Computed values

We ran r2SCAN shifted to the HSE06 gap on SrTaON2 [C2/m, monoclinic] and found that its photon energy at which the direct absorption coefficient reaches 1 μm⁻¹ is 3.17 eV, its theoretical onset–gap separation (E_onset − E_gap) is 0.20 eV, its photon energy at which the direct absorption coefficient reaches 10 μm⁻¹ is 3.27 eV, its 589 nm absorption coefficient due to k-conserving transitions is 0.00 per μm and its ideal solar cell efficiency η (thickness L = 0.5 μm, direct absorption) is 2.8 %.

We ran r2SCAN+rVV10 shifted to the HSE06 gap on C9H12INO3 [P21, monoclinic] and found that its photon energy at which the direct absorption coefficient reaches 1 μm⁻¹ is 4.74 eV, its theoretical onset–gap separation (E_onset − E_gap) is 0.02 eV, its photon energy at which the direct absorption coefficient reaches 10 μm⁻¹ is 4.75 eV, its 589 nm absorption coefficient due to k-conserving transitions is 0.00 per μm and its ideal solar cell efficiency η (thickness L = 0.5 μm, direct absorption) is 0.0 %.

When Li2SeO4·H2O [P21, monoclinic] is calculated with r2SCAN shifted to the HSE06 gap, the photon energy at which the direct absorption coefficient reaches 1 μm⁻¹ is 7.02 eV, the theoretical onset–gap separation (E_onset − E_gap) is 0.58 eV, the photon energy at which the direct absorption coefficient reaches 10 μm⁻¹ is 7.40 eV, the 589 nm absorption coefficient due to k-conserving transitions is 0.00 per μm and the ideal solar cell efficiency η (thickness L = 0.5 μm, direct absorption) is 0.0 %.

We ran r2SCAN+rVV10 shifted to the HSE06 gap on LiCrP2S6 [C2/c, monoclinic] and found that its photon energy at which the direct absorption coefficient reaches 1 μm⁻¹ is 3.11 eV, its theoretical onset–gap separation (E_onset − E_gap) is 0.07 eV, its photon energy at which the direct absorption coefficient reaches 10 μm⁻¹ is 3.39 eV, its 589 nm absorption coefficient due to k-conserving transitions is 0.00 per μm and its ideal solar cell efficiency η (thickness L = 0.5 μm, direct absorption) is 3.5 %.

When FrK3S2 [Pmc21] is calculated with r2SCAN+rVV10 shifted to the HSE06 gap, the photon energy at which the direct absorption coefficient reaches 1 μm⁻¹ is 3.38 eV, the theoretical onset–gap separation (E_onset − E_gap) is 0.28 eV, the photon energy at which the direct absorption coefficient reaches 10 μm⁻¹ is 4.24 eV, the 589 nm absorption coefficient due to k-conserving transitions is 0.00 per μm and the ideal solar cell efficiency η (thickness L = 0.5 μm, direct absorption) is 1.8 %.

When GaO [Immm] is calculated with r2SCAN shifted to the HSE06 gap, the photon energy at which the direct absorption coefficient reaches 1 μm⁻¹ is 3.15 eV, the theoretical onset–gap separation (E_onset − E_gap) is 0.04 eV, the photon energy at which the direct absorption coefficient reaches 10 μm⁻¹ is 4.91 eV, the 589 nm absorption coefficient due to k-conserving transitions is 0.00 per μm and the ideal solar cell efficiency η (thickness L = 0.5 μm, direct absorption) is 3.0 %.

We ran r2SCAN+rVV10 shifted to the HSE06 gap on C5H6OS2 [P21/c, monoclinic] and found that its photon energy at which the direct absorption coefficient reaches 1 μm⁻¹ is 4.27 eV, its theoretical onset–gap separation (E_onset − E_gap) is 0.08 eV, its photon energy at which the direct absorption coefficient reaches 10 μm⁻¹ is 4.36 eV, its 589 nm absorption coefficient due to k-conserving transitions is 0.00 per μm and its ideal solar cell efficiency η (thickness L = 0.5 μm, direct absorption) is 0.0 %.

We ran r2SCAN+U shifted to the HSE06 gap on CrTa3(PO4)6 [R3, rhombohedral] and found that its photon energy at which the direct absorption coefficient reaches 1 μm⁻¹ is 4.82 eV, its theoretical onset–gap separation (E_onset − E_gap) is 0.05 eV, its photon energy at which the direct absorption coefficient reaches 10 μm⁻¹ is 5.78 eV, its 589 nm absorption coefficient due to k-conserving transitions is 0.00 per μm and its ideal solar cell efficiency η (thickness L = 0.5 μm, direct absorption) is 0.0 %.

We ran r2SCAN shifted to the HSE06 gap on PbTi2O5 [Pmmn] and found that its photon energy at which the direct absorption coefficient reaches 1 μm⁻¹ is 4.48 eV, its theoretical onset–gap separation (E_onset − E_gap) is 0.72 eV, its photon energy at which the direct absorption coefficient reaches 10 μm⁻¹ is 4.78 eV, its 589 nm absorption coefficient due to k-conserving transitions is 0.00 per μm and its ideal solar cell efficiency η (thickness L = 0.5 μm, direct absorption) is 0.0 %.

When K3MnCl5 [I4/mcm, tetragonal] is calculated with r2SCAN+U+rVV10 shifted to the HSE06 gap, the photon energy at which the direct absorption coefficient reaches 1 μm⁻¹ is 5.74 eV, the theoretical onset–gap separation (E_onset − E_gap) is 0.08 eV, the photon energy at which the direct absorption coefficient reaches 10 μm⁻¹ is 6.00 eV, the 589 nm absorption coefficient due to k-conserving transitions is 0.00 per μm and the ideal solar cell efficiency η (thickness L = 0.5 μm, direct absorption) is 0.0 %.

When CsBe2TiF8 [P-1, triclinic] is calculated with r2SCAN+U shifted to the HSE06 gap, the photon energy at which the direct absorption coefficient reaches 1 μm⁻¹ is 6.92 eV, the theoretical onset–gap separation (E_onset − E_gap) is 3.48 eV, the photon energy at which the direct absorption coefficient reaches 10 μm⁻¹ is 8.12 eV, the 589 nm absorption coefficient due to k-conserving transitions is 0.00 per μm and the ideal solar cell efficiency η (thickness L = 0.5 μm, direct absorption) is 0.0 %.

When CaCr(CO3)2 [P-1] is calculated with r2SCAN+U shifted to the HSE06 gap, the photon energy at which the direct absorption coefficient reaches 1 μm⁻¹ is 4.81 eV, the theoretical onset–gap separation (E_onset − E_gap) is 1.04 eV, the photon energy at which the direct absorption coefficient reaches 10 μm⁻¹ is 4.96 eV, the 589 nm absorption coefficient due to k-conserving transitions is 0.00 per μm and the ideal solar cell efficiency η (thickness L = 0.5 μm, direct absorption) is 0.1 %.

When CoOs2F12 [P-1, triclinic] is calculated with r2SCAN+U+rVV10 shifted to the HSE06 gap, the photon energy at which the direct absorption coefficient reaches 1 μm⁻¹ is 3.42 eV, the theoretical onset–gap separation (E_onset − E_gap) is 0.16 eV, the photon energy at which the direct absorption coefficient reaches 10 μm⁻¹ is 4.95 eV, the 589 nm absorption coefficient due to k-conserving transitions is 0.00 per μm and the ideal solar cell efficiency η (thickness L = 0.5 μm, direct absorption) is 1.3 %.

We ran r2SCAN shifted to the HSE06 gap on LaY(PO4)2 [P-3m1, trigonal] and found that its photon energy at which the direct absorption coefficient reaches 1 μm⁻¹ is 6.30 eV, its theoretical onset–gap separation (E_onset − E_gap) is 0.21 eV, its photon energy at which the direct absorption coefficient reaches 10 μm⁻¹ is 6.42 eV, its 589 nm absorption coefficient due to k-conserving transitions is 0.00 per μm and its ideal solar cell efficiency η (thickness L = 0.5 μm, direct absorption) is 0.0 %.

We ran r2SCAN+rVV10 shifted to the HSE06 gap on C10H7F3N2O2 [P21] and found that its photon energy at which the direct absorption coefficient reaches 1 μm⁻¹ is 4.08 eV, its theoretical onset–gap separation (E_onset − E_gap) is 0.21 eV, its photon energy at which the direct absorption coefficient reaches 10 μm⁻¹ is 5.84 eV, its 589 nm absorption coefficient due to k-conserving transitions is 0.00 per μm and its ideal solar cell efficiency η (thickness L = 0.5 μm, direct absorption) is 0.0 %.

We ran r2SCAN shifted to the HSE06 gap + spin-orbit coupling on ordered RbI0.5Br0.5 [R-3m, rhombohedral] and found that its photon energy at which the direct absorption coefficient reaches 1 μm⁻¹ is 4.72 eV, its theoretical onset–gap separation (E_onset − E_gap) is 0.14 eV, its photon energy at which the direct absorption coefficient reaches 10 μm⁻¹ is 5.81 eV, its 589 nm absorption coefficient due to k-conserving transitions is 0.00 per μm and its ideal solar cell efficiency η (thickness L = 0.5 μm, direct absorption) is 0.0 %.